Formula & Symmetry & Method & Result \\
\hline
As1 Br3 Ca1 Sr2 & #123 & PET-OMat-S (machine-learned potential) & ΔH$_{f}$ -1.89 eV per atom \\
Mg2 N6 Si3 Zn1 & #8 & PBE+D3(BJ) & mass density 3.663 g/cc; average nearest-neighbor distance 1.780 Å; a 5.298 Å; b 9.174 Å; unit cell dimension c 5.554 Å; β (conventional cell) 108.6 degrees \\